Computed values

Within RPBE//r2SCAN+rVV10, the reaction O-H* + O-InMe2* → (O)2InMe* + CH4 (later ligand exchange; following O-H* + InMe3 → O-InMe2* + CH4; the grafted In is bonded to one O of the surface) on amorphous SiO$_{2}$ with 4.1 OH/nm² (lateral cell area of 1.45 nm²) (remark: r2SCAN+rVV10 missed its lab check on barriers; one patch of a glass that a learned potential made) is found to have an activation energy of 1.07 eV and a ΔE‡_rev (adsorbed products) of 1.15 eV.